We ran GGA-PBE on CrW2Ta2Mn (space group C2/m, monoclinic) and found that its volume per atom is 16 Å³/atom. When Nb3CN2 (space group C2/m, monoclinic) (+3.6% uniaxial strain along [001]) is calculated with r²SCAN, the lattice parameter a is 16.21 Å, the cell length b is 3.104 Å, the unit-cell parameter c is 5.643 Å, the theoretical density is 7.952 g cm⁻³, the mean NN distance is 2.194 Å and the shortest center-to-vertex distance in the C coordination polyhedron is 2.181 Å. We ran GGA-PBE on NbWO4 (space group Cmmm) (+3% biaxial strain in the (001) plane) (remark: without LO-TO splitting) and found that its ω_max(Γ) is 586 cm-1. When chalcopyrite ZnGeSb2 is calculated with GGA-PBE, the theoretical density is 5.354 g cm⁻³, the mean NN distance is 2.670 Å, the lattice parameter a is 6.198 Å, the unit-cell parameter c is 12.32 Å and the average nearest-neighbor distance at the 4-coordinate Ge site is 2.695 Å.